First-principles data

| formula | symmetry | functional | result |
|---|---|---|---|
| Sr-Mg-Ag compound SrMg3Ag2 | C2/m | r²SCAN | interband ε2 (0.5 eV) 140; interband ε2 (0.75 eV) 66; interband ε2 (1 eV) 34; interband ε2 (1.25 eV) 20; interband ε2 (1.5 eV) 14; interband ε2 (2 eV) 6.3 |
| Mg5Pt2Ag | Pbam | r²SCAN | interband ε2 (0.5 eV) 146; interband ε2 (0.75 eV) 84; interband ε2 (1 eV) 54; interband ε2 (1.25 eV) 30; interband ε2 (1.5 eV) 19; interband ε2 (2 eV) 8.2 |
| CdP3 | Pmmn | r²SCAN | interband ε2 (3 eV) 6.5; interband ε2 (5 eV) 13 |
| Sc-Ag-Al-Sn compound Sc3AgAl3Sn2 | P-62m | r²SCAN | interband ε2 (3 eV) 16; interband ε2 (5 eV) 9.1 |